{"compound": "Cu5CoY6(001) slab", "space_group": "Immm, No. 71", "system": "film thickness 7.2 Å", "method": "r2SCAN", "specific surface energy [J m⁻²]": 1.17}
{"compound": "Pd3Ni7", "space_group": "C2/m", "system": "(100) surface, 12.7 Å film", "method": "HSE03", "remark": "doubtful: it includes the strain energy of another functional's geometry", "specific surface energy [J m⁻²]": 1.27}
{"compound": "Rb2Cs3I5(100) slab", "space_group": "C2/m, No. 12", "system": "film thickness 22.9 Å", "method": "PET-MAD-S 1.6 (machine-learned potential)", "specific surface energy [J m⁻²]": 0.24}
{"compound": "Zn2Ag2Sr(100) slab", "space_group": "P4/nmm, No. 129", "system": "film thickness 8.9 Å", "method": "PBEsol", "specific surface energy [J m⁻²]": 0.82}
{"compound": "Zn2BeTe3(100) slab", "space_group": "Imm2, No. 44", "system": "film thickness 6.3 Å", "method": "HSE12", "remark": "doubtful: it includes the strain energy of another functional's geometry", "specific surface energy [J m⁻²]": 0.34}
{"compound": "Au8PdMg2(001) slab", "space_group": "C2/m, No. 12", "system": "film thickness 18.6 Å", "method": "EAM (force field)", "specific surface energy [J m⁻²]": 1.31}
{"compound": "SrHOI", "space_group": "P63mc", "system": "(11-20) surface, 6.3 Å film", "method": "MACE-MPA-0 (machine-learned potential)", "specific surface energy [J m⁻²]": 0.32}
{"compound": "CaCu4Zn2", "space_group": "I4/mmm", "system": "(101) surface, 11.7 Å film", "method": "HSE06", "remark": "doubtful: it includes the strain energy of another functional's geometry", "specific surface energy [J m⁻²]": 1.19}
{"compound": "Ru5VTa2(100) slab", "space_group": "Pbam, No. 55", "system": "film thickness 8.0 Å", "method": "HSE06", "remark": "doubtful: it includes the strain energy of another functional's geometry", "specific surface energy [J m⁻²]": 3.30}
{"compound": "Al3YO6(100) slab", "space_group": "C2/c, No. 15", "system": "film thickness 9.6 Å", "method": "HSE12s", "remark": "doubtful: it includes the strain energy of another functional's geometry", "specific surface energy [J m⁻²]": 2.07}
{"compound": "barium zinc oxide(010) slab", "space_group": "Pna21, No. 33", "system": "film thickness 11.0 Å", "method": "HSE06", "specific surface energy [J m⁻²]": 0.48}
{"compound": "RhMo(110) slab", "space_group": "P4/mmm, No. 123", "system": "film thickness 5.8 Å", "method": "PBEsol", "specific surface energy [J m⁻²]": 3.31}
{"compound": "MgZn2-type Na2K(10-10) slab", "system": "film thickness 19.0 Å", "method": "PBEsol", "specific surface energy [J m⁻²]": 0.17}
{"compound": "FeBaP(100) slab", "space_group": "P4/nmm, No. 129", "system": "film thickness 13.3 Å", "method": "HSE06", "remark": "doubtful: it includes the strain energy of another functional's geometry", "specific surface energy [J m⁻²]": 1.04}
{"compound": "Co3Ti2Sc(110) slab", "space_group": "P4/mmm, No. 123", "system": "film thickness 8.4 Å", "method": "r2SCAN", "remark": "doubtful", "specific surface energy [J m⁻²]": 2.16}
{"compound": "Al5Co4Ru(101) slab", "space_group": "P4/mmm, No. 123", "system": "film thickness 11.2 Å", "method": "PBEsol", "specific surface energy [J m⁻²]": 3.02}
{"compound": "LiSbS(010) slab", "space_group": "P21/m, No. 11", "system": "film thickness 19.6 Å", "method": "PET-MAD-S 1.6 (machine-learned potential)", "remark": "doubtful: the cells may differ in a second way, such as a distortion that only some of them made, so their differences needn't come from the stated change", "specific surface energy [J m⁻²]": 0.37}
{"compound": "Cu2Co5(100) slab", "space_group": "Immm, No. 71", "system": "film thickness 6.2 Å", "method": "r2SCAN", "specific surface energy [J m⁻²]": 2.30}
{"compound": "IrRuO4(110) slab", "space_group": "I41md, No. 109", "system": "film thickness 8.9 Å", "method": "optPBE-vdW", "remark": "doubtful: it includes the strain energy of another functional's geometry", "specific surface energy [J m⁻²]": 2.00}
{"compound": "Mn2Sc2CSi2(100) slab", "space_group": "I4/mmm, No. 139", "system": "film thickness 3.8 Å", "method": "PET-OMat-S (machine-learned potential)", "specific surface energy [J m⁻²]": 1.65}
{"compound": "Ta2TiHfGe2(100) slab", "space_group": "I4mm, No. 107", "system": "film thickness 7.6 Å", "method": "mBEEF", "remark": "doubtful: it includes the strain energy of another functional's geometry", "specific surface energy [J m⁻²]": 2.38}
{"compound": "AuScBa(100) slab", "space_group": "P4/nmm, No. 129", "system": "film thickness 7.2 Å", "method": "PBEsol", "specific surface energy [J m⁻²]": 0.83}
{"compound": "IrZrBa(100) slab", "space_group": "P4/nmm, No. 129", "system": "film thickness 11.7 Å", "method": "r2SCAN+SOC", "specific surface energy [J m⁻²]": 1.07}
{"compound": "PbLiCsSe2(110) slab", "space_group": "C2/m, No. 12", "system": "film thickness 8.6 Å", "method": "HSE03+SOC", "remark": "doubtful: it includes the strain energy of another functional's geometry", "specific surface energy [J m⁻²]": 0.20}